DFT results

[r²SCAN ΔSCF on r²SCAN+rVV10 geometries] amorphous Al₂O₃ bearing 7.2 OH groups per square nanometer, surface O atom (bonded to H and 2 Al; donating an H bond to O; 2.6 Å below the adsorbate-free surface's top heavy atom) beside intact adsorbed SiMeCl3, at a coverage of 0.90/nm² (remark: its lab check passed, but had no case like this; one small patch, and a learned potential made the glass; the surface is metastable, as it has a lower form; at best metastable, as a reacted form is lower; a bond of the surface opens): O 1s core-electron binding energy (CEBE) from the adsorbate-free substrate's vacuum level on a scale anchored to one measured line = 537.80 eV, XPS chemical shift of O 1s from the substrate component = 1.77 eV, initial-state term of ΔEB(O 1s) relative to the substrate line = 1.21 eV, ΔBE_final(O 1s) vs. substrate peak = 0.56 eV
[HSE06 ΔSCF on r²SCAN+rVV10 geometries] hydroxylated monoclinic HfO₂(1̄11) surface (2.3 terminal OH/nm², 2.3 bridging OH/nm²), O atom (bonded to Mo) of intact adsorbed MoOCl4, at a coverage of 0.76/nm² (remark: its lab check passed, but had no case like this; partly dissociated, with a bond stretched by over 18%; a bond of the surface opens; less sure, as electrons probably drifted into a level that the hole pulls down): O 1s core-electron binding energy (CEBE) from the adsorbate-free substrate's vacuum level on a scale anchored to one measured line = 536.93 eV, XPS chemical shift of O 1s from the substrate component = 1.74 eV
[HSE06 ΔSCF on r²SCAN+rVV10 geometries] amorphous SiO₂ bearing 4.1 OH groups per square nanometer, surface O atom (bonded to H and Si, and to Zr of the adsorbate; donating an H bond to O; 1.3 Å below the adsorbate-free surface's top heavy atom; one of 2 alike) beside intact adsorbed ZrCl4, at a coverage of 0.69/nm² (remark: its lab check passed, but had no case like this; one small patch, and a learned potential made the glass; the surface is metastable, as it has a lower form): O 1s core-electron binding energy (CEBE) from the adsorbate-free substrate's vacuum level on a scale anchored to one measured line = 538.98 eV, XPS chemical shift of O 1s from the substrate component = 0.81 eV
[RPBE ΔSCF on r²SCAN+rVV10 geometries] Ru(0001), with a full layer of H in fcc hollows, O atom (in HO2; bonded to H and O, and to Ru of the surface) of reacted O2 (turned into HO2 (with H from the slab, on Ru)), coverage 0.99 per nm² (remark: other products may be lower): O 1s core-level binding energy (CLBE, Fermi-level reference, aligned to one measured peak) = 532.17 eV
[r²SCAN ΔSCF on r²SCAN+rVV10 geometries] TiN(111), with a full layer of O in the places of the next N, and H on one O in three, surface O atom (bonded to 3 Ti; 0.1 Å below the adsorbate-free surface's top heavy atom) beside intact adsorbed MoCl5, coverage 1.08 per nm² (remark: its lab check passed, but had no case like this; an idealized termination; may be in another magnetic state; a bond of the surface opens): O 1s core-level binding energy (CLBE, Fermi-level reference, aligned to one measured peak) = 529.95 eV
[PBEsol ΔSCF on r²SCAN geometries] amorphous HfO₂ capacitor with TiN(001) electrodes, O atom (bonded to 1 Al at 1.84 Å and 2 Hf at 2.01 to 2.15 Å; bonded to the added Al; 4.4 Å into the amorphous HfO2 from the electrode's outer plane) at Al on N's site (2.6 Å into the amorphous HfO2 from the electrode's outer plane) in a stack (remark: atoms' shifts narrowly missed their lab check; one small model of the interface; the stack has a lower, rebuilt form; includes a wider rearrangement of the stack; atoms move off their sites; the oxide's binding energies are probably too high): O 1s core-electron binding energy (CEBE) from the Fermi level, with one-line calibration to experiment = 531.89 eV
[PBEsol ΔSCF on r²SCAN+rVV10 geometries] bare RuAl(110), O atom (bonded to N, and to Ru of the surface) of intact adsorbed Co(CO)3(NO), coverage 1.00 per nm² (remark: its lab check passed, but had no case like this; at best metastable, as a reacted form is lower): O 1s core-level binding energy (CLBE, Fermi-level reference, aligned to one measured peak) = 531.08 eV